Q: What does rev-vdW-DF2 give for the reaction Ru(acac)2(CO)2* → Ru(CH3C(O)CHC(CH2)O)(acac)(CO)2* + H* on Ru(10-15) (acac: acetylacetonate)?
A: The C-H distance in the transition state (breaking bond) is 1.43 Å, the magnitude of the transition state's imaginary frequency (rigid slab) is 847 cm-1, the net Bader charge on the adsorbate in the transition state is -1.53 e and the zero-point correction to the forward barrier is -0.14 eV.

Task: estimate the rev-vdW-DF2 result for the dissociation of adsorbed CH<sub>3</sub>CH<sub>2</sub>CH<sub>2</sub>CH<sub>2</sub> into adsorbed CH<sub>3</sub>CH<sub>2</sub>CHCH<sub>2</sub> and H on Ir(111).
Answer: C-H distance in the transition state (breaking bond) 1.51 Å, magnitude of the transition state's imaginary frequency (rigid slab) 709 cm-1, net Bader charge on the adsorbate in the transition state 0.03 e and zero-point correction to the forward barrier -0.10 eV

Q: What does rev-vdW-DF2 give for the reaction C2H2* + O* → CHC* + OH* on Mo(321)?
A: The C-H distance in the transition state (breaking bond) is 1.43 Å, the H-O distance in the transition state (forming bond) is 1.29 Å, the magnitude of the transition state's imaginary frequency (rigid slab) is 1526 cm-1, the net Bader charge on the adsorbate in the transition state is -2.13 e and the zero-point correction to the forward barrier is -0.12 eV.

Q: What does rev-vdW-DF2 give for CH2C(O)CCHCHC* → CHC(O)CCHCHC* + H* on Rh(211)?
A: The C-H distance in the transition state (breaking bond) is 1.57 Å, the magnitude of the transition state's imaginary frequency (rigid slab) is 766 cm-1, the net Bader charge on the adsorbate in the transition state is -0.99 e and the zero-point correction to the forward barrier is -0.16 eV.

Q: What does rev-vdW-DF2 give for the reaction TiCpCl3* → Ti(cyclo[CCHCHCHCH])Cl3* + H* on Al-terminated Al3Ti(110)?
A: The C-H distance in the transition state (breaking bond) is 1.52 Å, the magnitude of the transition state's imaginary frequency (rigid slab) is 984 cm-1, the net Bader charge on the adsorbate in the transition state is -2.10 e and the zero-point correction to the forward barrier is -0.22 eV.

Q: What does rev-vdW-DF2 give for the reaction CH2NC* → CHNC* + H* on Ni(111)?
A: The C-H distance in the transition state (breaking bond) is 1.67 Å, the magnitude of the transition state's imaginary frequency (rigid slab) is 836 cm-1, the net Bader charge on the adsorbate in the transition state is -0.73 e and the zero-point correction to the forward barrier is -0.16 eV.

Q: What does rev-vdW-DF2 give for the dissociation of adsorbed CH<sub>2</sub>CH into adsorbed CH<sub>2</sub>C and H on Cu(111)?
A: The C-H distance in the transition state (breaking bond) is 1.75 Å, the magnitude of the transition state's imaginary frequency (rigid slab) is 817 cm-1, the net Bader charge on the adsorbate in the transition state is -0.52 e and the zero-point correction to the forward barrier is -0.15 eV.

Q: What does rev-vdW-DF2 give for the elementary step cyclo[CH<sub>2</sub>CH<sub>2</sub>CH<sub>2</sub>CH<sub>2</sub>CH<sub>2</sub>CH]* → cyclo[CH<sub>2</sub>CH<sub>2</sub>CH<sub>2</sub>CH<sub>2</sub>CHCH]* + H* on the Co(0001) surface?
A: The C-H distance in the transition state (breaking bond) is 1.44 Å, the magnitude of the transition state's imaginary frequency (rigid slab) is 720 cm-1, the net Bader charge on the adsorbate in the transition state is -0.31 e and the zero-point correction to the forward barrier is -0.13 eV.